Simulation summary

Formula, Symmetry, System, experiment, Theory, Remark, Work function [eV]
iron(111) slab, Fm-3m, 11.8 Å film, "Fe (bcc, Im-3m): work function 4.81 eV (single crystal, (111) face, photoemission)", DFT (LDA), doubtful, 5.3
rock-salt hafnium nitride(001) slab, -, 13.5 Å film, HfN (Fm-3m): work function 3.7 eV, r2SCAN+SOC, -, 2.1
NbW2Mo(010) slab, Cmm2, 6.7 Å film, -, DFT-r2SCAN, -, 4.7
Ag2In(11-20) slab, R3m, 4.5 Å film, -, DFT (LDA), -, 4.7